{"formula": "tetragonal BaCa₄Cd", "sg": "P4/mmm", "case": "biaxially strained by +3% in the (001) plane", "xc": "GGA-PBEsol", "remark": "doubtful", "energy relative to the unstrained cell [meV/atom]": 5.255}
{"formula": "zinc-blende GaSb", "sg": "F-43m", "case": "+3% biaxial strain in the (110) plane, other dimensions held", "xc": "GGA-PBEsol", "energy relative to the unstrained cell [meV/atom]": 18.64, "mean in-plane stress, positive in tension [GPa]": 3.285}
{"formula": "rhombohedral Co₄Ga₃Mn", "sg": "R3̄m", "case": "(0001) biaxial strain, ε_∥ = -3.6%, ε_⊥ = 0", "xc": "HISS", "remark": "doubtful", "energy relative to the unstrained cell [meV/atom]": 30.36, "mean in-plane stress, positive in tension [GPa]": -11.19}
{"formula": "orthorhombic Ni₂Ti", "sg": "Cmcm", "case": "+2% [010] uniaxial strain", "xc": "GGA-PBEsol", "energy relative to the unstrained cell [meV/atom]": 2.369, "uniaxial stress, positive in tension [GPa]": 3.308}
{"formula": "trigonal Al₂PSb", "sg": "P3m1", "case": "biaxially strained by +3% in the (0001) plane", "xc": "r²SCAN", "energy relative to the unstrained cell [meV/atom]": 20.22, "mean in-plane stress, positive in tension [GPa]": 4.161}
{"formula": "orthorhombic O₂Si", "sg": "C222₁", "case": "+4.5% strain along the [001] axis, no transverse cell relaxation", "xc": "r²SCAN+D3(BJ)", "remark": "doubtful: the cell's symmetry or starting geometry may have kept it from a lower structure", "energy relative to the unstrained cell [meV/atom]": 7.145, "uniaxial stress, positive in tension [GPa]": 1.286}
{"formula": "monoclinic BiBr₃", "sg": "C2/m", "case": "biaxially strained by +0.5% in the (001) plane", "xc": "r²SCAN+rVV10", "energy relative to the unstrained cell [meV/atom]": 0.161, "mean in-plane stress, positive in tension [GPa]": 0.148}
{"formula": "HfSn2O6", "sg": "P-31m", "case": "+1.2% uniaxial strain along [0001]", "xc": "DFT-LDA", "energy relative to the unstrained cell [meV/atom]": 0.735, "uniaxial stress, positive in tension [GPa]": 1.630}
{"formula": "rhombohedral AlAsInP", "sg": "R3m", "case": "biaxially strained by +1% in the (0001) plane", "xc": "GGA-PBEsol", "energy relative to the unstrained cell [meV/atom]": 2.144, "mean in-plane stress, positive in tension [GPa]": 1.435}
{"formula": "4H-S₂Sn", "sg": "P6₃mc", "case": "under +1.5% shear between [11̄00] and [112̄0]", "xc": "r²SCAN+D3(BJ)", "energy relative to the unstrained cell [meV/atom]": 0.808, "shear stress [GPa]": 0.747}
{"formula": "Al4P3As", "sg": "P-4m2", "case": "-1% biaxial strain in the (001) plane", "xc": "GFN1-xTB (tight binding)", "energy relative to the unstrained cell [meV/atom]": 1.329, "mean in-plane stress, positive in tension [GPa]": -1.009}
{"formula": "MgZnO2", "sg": "P-6m2", "case": "+2.4% uniaxial strain along [1-100]", "xc": "DFT-LDA", "energy relative to the unstrained cell [meV/atom]": 1.961, "uniaxial stress, positive in tension [GPa]": 2.561}